Calculated properties

[r2SCAN+rVV10] (0001) surface of β-Si3N4 bearing 6.0 NH2 and 6.0 NH per square nanometer, band of the Si-N stretch of NH2 bonded to Si (3 modes per cell) at the reacting site before the step N-H* + SiPh(OMe)3 → N-SiPh(OMe)2* + MeOH, supercell cross-section 1.5 nm² (remark: not checked against measurements): per-cell infrared absorption intensity for light polarized normal to the surface = 71 km/mol
[r2SCAN+rVV10] α-cristobalite SiO2(101) with a single-silanol density of 4.9 nm⁻², band of the symmetric Mo-Cl stretch of Cl bonded to Mo (one mode per cell) at the reacting site before the step O-MoCl4* + BEt3 → O-MoEtCl3* + BEt2Cl (earlier: MoCl5 binds at O-H and loses Cl as HCl), supercell cross-section 1.6 nm² (remark: not checked against measurements; less sure, as it couples to atoms that were held): per-cell infrared absorption intensity for light polarized normal to the surface = 19 km/mol
[rev-vdW-DF2] otherwise unpassivated Si(001)-2×1 surface, band of the C-H stretch of CH bonded to three Si (one mode per cell) at the reacting site before the step Cl* + H* → HCl(g) (at neighbouring atoms of two dimers in one row (Si-Cl and C-H)), supercell cross-section 2.4 nm² (remark: not checked against measurements): per-cell infrared absorption intensity for light polarized normal to the surface = 0.1 km/mol
[GGA-PBEsol] bare Cu(110), band of the rock of CH3 bonded to Si (mixed with the antisymmetric Si-C stretch of CH3 bonded to Si; the lower in wavenumber of 2 such; 4 modes per cell) at the reacting site after the step SiMe3(NMe2) → SiMe3* + NMe2*, 1.1 nm² cell (remark: not checked against measurements; the product may have lower forms): per-cell infrared absorption intensity for light polarized normal to the surface = 1.3 km/mol
[rev-vdW-DF2] clean Ru(0001), band of the C-H stretch of CH3 bonded to Al and Ru (one mode per cell) at the reacting site after the step AlMe3 → AlMe2* + Me*, supercell cross-section 1.0 nm² (remark: not checked against measurements; the product may have lower forms): per-cell infrared absorption intensity for light polarized normal to the surface = 5.4 km/mol
[r2SCAN+rVV10] Ge(100)-(2×1) surface made up of H–Ge–Ge–SH dimers with all SH groups on one side of the row, band of the symmetric N-C stretch of CH3 bonded to N (3 modes per cell) at the reacting site after the step S-H* + Hf(NMe2)4 → S-Hf(NMe2)3* + HNMe2, supercell cross-section 1.3 nm² (remark: not checked against measurements; the product may have lower forms): per-cell infrared absorption intensity for light polarized normal to the surface = 30 km/mol
[GGA-PBEsol] a-InGaZnO4 surface at a coverage of 6.9 OH/nm², band of the Ga-O stretch of O bonded to Ga and Mo (mixed with the Mo-O stretch of O bonded to Ga and Mo; one mode per cell) at the reacting site after the step O-MoO2Cl* + H2O → O-MoO2(OH)* + HCl (earlier: MoO2Cl2 binds at O-H and loses Cl as HCl), supercell cross-section 1.2 nm² (remark: not checked against measurements; one small patch, and a learned potential made the glass; the product may have lower forms; rough, from few k-points): sum of the two in-plane components of the infrared intensity per cell = 220 km/mol
[GGA-PBEsol] clean Rh(111), band of the bend of CH bonded to two C and Ru (the 5th highest in wavenumber of 6 such; 2 modes per cell) at the reacting site after the step RuCp2 → Ru(C5H5)* + C5H5*, supercell cross-section 1.0 nm² (remark: not checked against measurements; the product may have lower forms): per-cell infrared absorption intensity for light polarized normal to the surface = 0.2 km/mol
[rev-vdW-DF2] Ir(111)-(2×2)-O (fcc hollow, 1/4 ML), band of the antisymmetric C-H stretch of CH2 bonded to C and Ir (one mode per cell) at the reacting site after the step Ru(EtCp)2 → C14H17Ru* + H* (Ru(EtCp)2 dissociates at a C-H bond of an ethyl's CH3), supercell cross-section 1.0 nm² (remark: not checked against measurements; the product may have lower forms): per-cell infrared absorption intensity for light polarized normal to the surface = 1.2 km/mol
[r2SCAN+rVV10] hydroxylated monoclinic ZrO2(001), with 7.5 bridging OH per nm², band of the Zr-O stretch of O bonded to Mo and Zr (one mode per cell) at the reacting site after the step O-H* + MoO2Cl2 → O-MoO2Cl* + HCl, 1.1 nm² cell (remark: not checked against measurements; the product may have lower forms; less sure, as it couples to atoms that were held): per-cell infrared absorption intensity for light polarized normal to the surface = 2.4 km/mol
[GGA-PBEsol] hydroxylated monoclinic HfO2(-111) with terminal and bridging OH densities of 2.3 and 2.3 nm⁻² respectively, band of the symmetric Al-C stretch of CH2 bonded to Al and C (mixed with the Hf-O stretch of OH bonded to Al and Hf; one mode per cell) at the reacting site after the step O-H* + AlEt3 → O-AlEt2* + C2H6, supercell cross-section 1.3 nm² (remark: not checked against measurements; the product may have lower forms): per-cell infrared absorption intensity for light polarized normal to the surface = 1.0 km/mol